Calculations on CH3CH2I* → C2H5* + I* on Ru(0001) precovered with 1.3 dmpd nm⁻² (1.59 nm² cell, dmpd: 2,4-dimethylpentadienyl) with rev-vdW-DF2 (remark: further bonds break past the saddle) yield a length of the breaking C-I bond in the transition state of 2.81 Å, a magnitude of the imaginary vibrational wavenumber at the saddle point, slab kept rigid of 84 cm⁻¹, a net atomic Bader charges summed over the adsorbate in the transition state of -0.16 e and a zero-point energy contribution to the forward activation barrier of -0.10 eV.